First-principles data

Compound  Space group  Method  Result
C22H17N  C2  r²SCAN+rVV10  mean Bader charge on carbon atoms 0.02 e; mean Bader charge on hydrogen atoms 0.06 e; mean Bader charge on nitrogen atoms -1.34 e
RuRbH₂Cl₈  P1̄  r²SCAN+rVV10  magnitude of the Ru quadrupole coupling constant 40.1 MHz; highest-frequency Ru NQR line 11.5 MHz; zz component of the H electric-field-gradient tensor in its principal axis system 2.06 ×10²¹ V/m²; H quadrupolar asymmetry parameter ηQ 0.02; magnitude of the H quadrupole coupling constant 0.142 MHz; highest-frequency H NQR line 0.107 MHz
AlZrPd₂  P6₃/mmc  r²SCAN  zz component of the Pd electric-field-gradient tensor in its principal axis system -3.88 ×10²¹ V/m²; Pd quadrupolar asymmetry parameter ηQ 0.00; magnitude of the Pd quadrupole coupling constant 61.9 MHz; highest-frequency Pd NQR line 18.6 MHz; zz component of the Zr electric-field-gradient tensor in its principal axis system -7.67 ×10²¹ V/m²; Zr quadrupolar asymmetry parameter ηQ 0.00
Sn₃Pt₄MgSr₂  P4̄m2  r²SCAN  strontium 4d density of states at the Fermi energy per eV per strontium atom 0.48; platinum 5d density of states at the Fermi energy per eV per platinum atom 0.31; tin 5s density of states at the Fermi energy per eV per tin atom 0.053; tin 5p density of states at the Fermi energy per eV per tin atom 0.63